Calculated properties

According to r2SCAN meta-GGA, a silicon vacancy near the interface of HfO2/SiO2 on the (001) surface of Si (1.7 Å into the Si from interface 1, the upper (001) face of Si against SiO2, at a site bonded to 4 Si) (remark: one site in one model; one charge is only metastable; includes a wider rearrangement of the stack; not converged with the cell's size; the same calculation in HSE06 missed its lab check) has a (-1/-2) charge transition level above the Si VBM of 0.93 eV.
At the HISS level, N on O's site near the interface of SiO2 on Si(001) (1.3 Å into the amorphous SiO2 from interface 2, at a site bonded to 2 Si) (remark: one site in one model; one charge is only metastable; includes a wider rearrangement of the stack; the same calculation in HSE06 missed its lab check) shows a (+1/0) charge transition level above the Si VBM of -0.47 eV.
At the HISS level, interstitial H near the Si2N2O/Si(001) interface (8.4 Å into the Si from interface 1, bonded to 2 Si at charge +1, bonded to 1 Si at charge -1) (remark: one site in one model; a metastable level in HSE06; the same calculation in HSE06 missed its lab check) shows a (+1/0) charge transition level above the Si VBM of 1.24 eV and a (0/-1) charge transition level above the Si VBM of 0.99 eV.